An O atom (of a hydroxyl; neighbours Ga at 2.07 Å (which has 5 O), Ga at 2.23 Å (6 O), In at 2.26 Å (6 O); H at 0.984 Å; 0.98 Å from the defect) at interstitial H (charge -1; as a hydroxyl; nearest metals Ga at 2.5 Å, In at 2.7 Å, Ga at 2.7 Å, In at 2.9 Å and Ga at 3.1 Å) in a-InGaZnO (In:Ga:Zn = 3:1:1) was studied in DFT-r2SCAN (remark: such values missed their lab check; a learned potential made the glass; it may ionize in a larger cell; metals trap two of the electrons, and in HSE06 such forms are almost never as stable as charge +1; includes a lasting rearrangement of the glass), where its ¹⁷O C_Q equals -6.09 MHz and its ηQ equals 0.15. An O atom (bonded to 4 In at 2.13 to 2.46 Å) in a-InGaZnO (In:Ga:Zn = 10:1:1) (non-defective cell, melt-quench realization 7) was studied in DFT-r2SCAN (remark: such values missed their lab check; a learned potential made the glass), where its ¹⁷O C_Q equals -3.84 MHz and its ηQ equals 0.72. An O atom (bonded to 2 In and 2 Zn; 3.58 Å from the defect) at an O vacancy (charge +2; the missing O was bonded to 1 In and 3 Zn; nearest metals In at 1.9 Å, Zn at 2.2 Å, Zn at 2.6 Å, Zn at 3.0 Å and Zn at 3.3 Å) in a-InZnO (In:Zn = 1:1) was studied in HSE06 on r²SCAN geometries (remark: such values missed their lab check; a learned potential made the glass; includes a lasting rearrangement of the glass), where its ¹⁷O C_Q equals 3.05 MHz. An O atom (bonded to 3 In and 1 Zn at 1.94 to 2.28 Å) in a-InGaZnO (In:Ga:Zn = 5:1:3) (non-defective cell, melt-quench realization 6) was studied in DFT-r2SCAN (remark: such values missed their lab check; a learned potential made the glass), where its ¹⁷O C_Q equals -1.65 MHz and its ηQ equals 0.31. Within DFT-r2SCAN, an O atom (bonded to 1 In and 2 Ga; 1.96 Å from the defect) at interstitial H (charge +1; as a hydroxyl; nearest metals Ga at 2.4 Å, Zn at 2.5 Å, Ga at 3.1 Å, Ga at 3.2 Å and Ga at 3.3 Å) in amorphous In-Ga-Zn oxide (In:Ga:Zn = 1:4:1) (remark: such values missed their lab check; a learned potential made the glass; includes a lasting rearrangement of the glass) is found to have a ¹⁷O C_Q of -3.66 MHz and a ηQ of 0.78. Within HSE06 on r²SCAN geometries, an O atom (bonded to 2 In and 2 Zn; 3.81 Å from the defect) at interstitial H (charge +1; as a hydroxyl; nearest metals Zn at 2.4 Å, In at 2.5 Å, In at 2.6 Å, In at 2.7 Å and Zn at 2.8 Å) in a-InZnO (In:Zn = 2:1) (remark: such values missed their lab check; a learned potential made the glass) is found to have a ¹⁷O C_Q of 2.60 MHz. Within DFT-r2SCAN, an O atom (bonded to 2 Ga and 1 Zn; 3.86 Å from the defect) at an O vacancy holding one H (charge -1; as H on metal; the missing O was bonded to 3 Ga; nearest metals Ga at 1.8 Å, Ga at 1.8 Å, Ga at 1.9 Å, Zn at 3.6 Å and Ga at 3.6 Å) in a-GaZnO (Ga:Zn = 5:1) (remark: such values missed their lab check; a learned potential made the glass; metals trap two of the electrons; the sign means little, as η is near 1) is found to have a ¹⁷O C_Q of 5.06 MHz and a ηQ of 0.96. Within DFT-r2SCAN, an O atom (bonded to 2 In and 2 Ga; 3.64 Å from the defect) at interstitial H (charge +1; as a hydroxyl; nearest metals Ga at 2.3 Å, In at 2.6 Å, Ga at 2.8 Å, Ga at 2.8 Å and Ga at 2.9 Å) in a-InGaZnO (In:Ga:Zn = 1:2:1) (remark: such values missed their lab check; a learned potential made the glass) is found to have a ¹⁷O C_Q of 1.81 MHz and a ηQ of 0.84. An O atom (bonded to 2 In and 1 Zn; 3.42 Å from the defect) at an O vacancy (charge 0; the missing O was bonded to 2 In and 2 Zn; nearest metals Zn at 1.6 Å, In at 1.9 Å, In at 2.4 Å, Zn at 2.6 Å and Ga at 3.3 Å) in a-InGaZnO (In:Ga:Zn = 1:1:2) was studied in LAK on r²SCAN geometries (remark: such values missed their lab check; a learned potential made the glass), where its ¹⁷O C_Q equals 3.56 MHz. An O atom (bonded to 4 Zn; 3.21 Å from the defect) at an O vacancy holding one H (charge +1; as H on metal; the missing O was bonded to 2 In and 2 Zn; nearest metals Zn at 1.7 Å, In at 2.0 Å, In at 2.6 Å, Zn at 2.8 Å and Zn at 3.0 Å) in a-InGaZnO (In:Ga:Zn = 5:1:6) was studied in LAK on r²SCAN geometries (remark: such values missed their lab check; a learned potential made the glass), where its ¹⁷O C_Q equals 2.39 MHz. An O atom (bonded to 4 Zn at 1.90 to 2.06 Å) in a-GaZnO (Ga:Zn = 1:5) (non-defective cell, melt-quench realization 3) was studied in HSE06 on r²SCAN geometries (remark: such values missed their lab check; a learned potential made the glass), where its ¹⁷O C_Q equals 2.27 MHz. Within HSE06 on r²SCAN geometries, an O atom (bonded to 1 In, 1 Ga and 2 Zn; 2.67 Å from the defect) at interstitial H (charge -1; as H on metal; nearest metals Ga at 1.6 Å, In at 2.3 Å, Zn at 2.7 Å, In at 2.8 Å and In at 3.3 Å) in a-InGaZnO (In:Ga:Zn = 3:2:1) (remark: such values missed their lab check; a learned potential made the glass; usually not the lowest form at this charge) is found to have a ¹⁷O C_Q of -1.71 MHz. Within DFT-r2SCAN, an O atom (bonded to 2 In and 1 Ga; 3.55 Å from the defect) at interstitial H (charge +1; as a hydroxyl; nearest metals Ga at 2.4 Å, In at 2.6 Å, Ga at 2.7 Å, Ga at 2.9 Å and Ga at 3.0 Å) in a-InGaO (In:Ga = 1:5) (remark: such values missed their lab check; a learned potential made the glass) is found to have a ¹⁷O C_Q of 4.49 MHz and a ηQ of 0.75. Within HSE06 on r²SCAN geometries, an O atom (bonded to 2 In and 2 Ga; 2.81 Å from the defect) at an O vacancy (charge 0; the missing O was bonded to 2 In and 1 Ga; nearest metals Ga at 1.5 Å, In at 1.8 Å, In at 2.3 Å, Ga at 3.4 Å and Ga at 3.4 Å) in a-InGaO (In:Ga = 1:2) (remark: such values missed their lab check; a learned potential made the glass) is found to have a ¹⁷O C_Q of 5.51 MHz. An O atom (bonded to 1 In, 1 Ga and 2 Zn; 3.07 Å from the defect) at an O vacancy holding one H (charge -1; as H on metal; the missing O was bonded to 3 In; nearest metals In at 1.7 Å, In at 1.7 Å, In at 2.2 Å, Zn at 3.1 Å and Zn at 3.3 Å) in low-density a-InGaZnO4 model with ρ = 4.75 g·cm⁻³ was studied in DFT-r2SCAN (remark: such values missed their lab check; a learned potential made the glass; it may ionize in a larger cell; metals trap two of the electrons, and in HSE06 such forms are almost never as stable as charge +1; the sign means little, as η is near 1), where its ¹⁷O C_Q equals 3.48 MHz and its ηQ equals 0.95. Within HSE06 on r²SCAN geometries, an O atom (bonded to 2 In and 1 Ga; 3.40 Å from the defect) at an O vacancy holding one H (charge +1; as H on metal; the missing O was bonded to 2 In, 1 Ga and 1 Zn; nearest metals Ga at 1.6 Å, Zn at 2.1 Å, In at 2.4 Å, In at 2.5 Å and Ga at 3.2 Å) in a-InGaZnO (In:Ga:Zn = 4:1:1) (remark: such values missed their lab check; a learned potential made the glass) is found to have a ¹⁷O C_Q of 5.91 MHz. Within DFT-r2SCAN, an O atom (bonded to 2 Ga and 1 Zn; 2.75 Å from the defect) at an O vacancy holding one H (charge -1; as H on metal; the missing O was bonded to 1 Ga and 3 Zn; nearest metals Zn at 1.5 Å, Ga at 1.7 Å, Zn at 2.0 Å, Zn at 2.3 Å and Ga at 3.4 Å) in amorphous In-Ga-Zn oxide (In:Ga:Zn = 1:3:6) (remark: such values missed their lab check; a learned potential made the glass; metals trap two of the electrons, and in HSE06 such forms are almost never as stable as charge +1) is found to have a ¹⁷O C_Q of 5.78 MHz and a ηQ of 0.29. Within HSE06 on r²SCAN geometries, an O atom (bonded to 1 In and 2 Ga; 2.71 Å from the defect) at interstitial H (charge -1; as a hydroxyl; nearest metals In at 2.6 Å, In at 2.6 Å, In at 2.6 Å, Ga at 2.8 Å and In at 2.9 Å) in a-InGaO (In:Ga = 2:1) (remark: such values missed their lab check; a learned potential made the glass; it may ionize in a larger cell; metals trap two of the electrons, and in HSE06 such forms are almost never as stable as charge +1) is found to have a ¹⁷O C_Q of 4.75 MHz. Within DFT-r2SCAN, an O atom (bonded to 3 Ga at 1.87 to 1.88 Å) in Ga2O3 in the amorphous state (non-defective cell, melt-quench realization 5) (remark: such values missed their lab check; a learned potential made the glass) is found to have a ¹⁷O C_Q of 4.75 MHz and a ηQ of 0.31. Within LAK on r²SCAN geometries, an O atom (bonded to 3 Ga; 2.64 Å from the defect) (the lower in coupling of 2 such) at an O vacancy holding one H (charge +1; as H on metal; the missing O was bonded to 2 Ga and 1 Zn; nearest metals Zn at 1.7 Å, Ga at 1.8 Å, Ga at 3.1 Å, Ga at 3.3 Å and Ga at 3.3 Å) in a-GaZnO (Ga:Zn = 2:1) (remark: such values missed their lab check; a learned potential made the glass) is found to have a ¹⁷O C_Q of 4.26 MHz. An O atom (bonded to 3 In and 1 Ga at 2.08 to 2.29 Å) in amorphous In-Ga oxide (In:Ga = 3:1) (defect-free, quenched sample 5) was studied in DFT-r2SCAN (remark: such values missed their lab check; a learned potential made the glass), where its ¹⁷O C_Q equals -3.04 MHz and its ηQ equals 0.79. An O atom (of a hydroxyl; neighbours Ga at 1.94 Å (which has 4 O), Zn at 2.04 Å (4 O), Zn at 2.18 Å (2 O); H at 1.005 Å; 1.01 Å from the defect) at interstitial H (charge -1; as a hydroxyl; nearest metals Ga at 2.5 Å, Zn at 2.6 Å, Zn at 2.7 Å, Zn at 2.8 Å and Ga at 2.8 Å) in a-GaZnO (Ga:Zn = 1:2) was studied in DFT-r2SCAN (remark: such values missed their lab check; a learned potential made the glass; metals trap two of the electrons, and in HSE06 such forms are almost never as stable as charge +1), where its ¹⁷O C_Q equals -4.00 MHz and its ηQ equals 0.37. Within DFT-r2SCAN, an O atom (bonded to 1 In and 2 Zn; 3.25 Å from the defect) at an O vacancy (charge +2; the missing O was bonded to 3 In and 1 Zn; nearest metals In at 2.3 Å, In at 2.4 Å, In at 2.7 Å, Zn at 2.8 Å and Zn at 3.2 Å) in a-InZnO (In:Zn = 1:5) (remark: such values missed their lab check; a learned potential made the glass) is found to have a ¹⁷O C_Q of 4.68 MHz and a ηQ of 0.29. Within HSE06 on r²SCAN geometries, an O atom (bonded to 3 In; 3.83 Å from the defect) at an O vacancy holding one H (charge -1; as H on metal; the missing O was bonded to 3 In; nearest metals In at 1.7 Å, In at 1.9 Å, In at 2.3 Å, Zn at 3.0 Å and In at 3.8 Å) in a-InZnO (In:Zn = 5:1) (remark: such values missed their lab check; a learned potential made the glass; it may ionize in a larger cell; metals trap two of the electrons, and in HSE06 such forms are almost never as stable as charge +1) is found to have a ¹⁷O C_Q of 3.27 MHz.